At the HSE level, Tl₃BiPa₂O₉ in P-3m1 shows a computed least direct gap of 2.11 eV, a computed band gap with spin-orbit coupling of 2.13 eV and a computed least direct gap with spin-orbit coupling of 2.13 eV. According to HSE, Ba₃SnTa₂O₉ in P-3m1 has a computed least direct gap of 2.61 eV, a computed band gap with spin-orbit coupling of 2.50 eV and a computed least direct gap with spin-orbit coupling of 2.53 eV. At the HSE level, Tl2CS3 in C2/c shows a computed least direct gap of 2.42 eV, a computed band gap with spin-orbit coupling of 2.07 eV and a computed least direct gap with spin-orbit coupling of 2.37 eV. At the HSE level, double perovskite NaGdMgWO₆ shows a computed least direct gap of 5.08 eV and a computed band gap with spin-orbit coupling of 4.91 eV.